DFT results

1. PtAl5 in #140, Ir(Pt) center, 1/4 substitution: SCAN (remark: doubtful) density of electronic states g(E) within roughly 0.4 eV on either side of the Fermi level 0.261 states/eV per atom